{"formula": "orthorhombic O6 Pb1 Sr1 Ti2", "sg": "Pmn21, no. 31", "xc": "DFT (PBE)", "density [g/cm³]": 6.552, "mean distance to the nearest neighbour [Å]": 2.110, "lattice constant a [Å]": 7.893, "lattice constant b [Å]": 5.585, "lattice constant c [Å]": 5.594, "mean distance from the Ti site to its 6 nearest neighbours [Å]": 1.979}
{"formula": "rhombohedral C1 Ge1 Nb1 Sn1", "sg": "R3m, no. 160", "xc": "LAK", "density of states within about 0.2 eV of the Fermi level [states/eV per atom]": 0.392, "mean Fermi velocity [10⁵ m/s]": 7.092}
{"formula": "orthorhombic Cd1 Na2 O4 Si1", "sg": "C2221, no. 20", "xc": "r2SCAN meta-GGA", "electron effective mass [electron masses]": 0.45}
{"formula": "monoclinic Fe2 Li4 O5", "sg": "C2/c, no. 15", "xc": "PBE+U", "formation energy [eV per atom]": -1.84}